compound & system & method & remark & energy of the equally strained parent crystal relative to the unstrained bulk monoclinic (P21/c) phase [meV per cation] \\
\hline
freestanding HfO2 membrane with (110) faces and 8 cation layers, derived from the polar oIII polymorph (Pca2_1) & polar axis along c, under -3% biaxial strain, clean surfaces & r2SCAN on r2SCAN+rVV10 geometries & not checked against measurements & 168.5 \\
vacuum-separated ZrO2 (110) slab containing 6 cation planes and constructed from the tetragonal structure (space group P42/nmc) & indexed with a = 3.6 Å, b = 3.6 Å, c = 5.2 Å, clean slab biaxially strained by +1.5%, symmetry fixed & r2SCAN on r2SCAN+rVV10 geometries & not checked against measurements & 90.9 \\
unsupported 5-cation-layer Hf0.5Zr0.5O2 (111) slab cleaved from the centrosymmetric orthorhombic Pbcn phase & orientation given for a 4.9 Å × 5.7 Å × 5.2 Å cell, alternating hafnium and zirconium planes, biaxial strain ε = +3%, bare surfaces & r2SCAN+rVV10 & not checked against measurements & 193.9 \\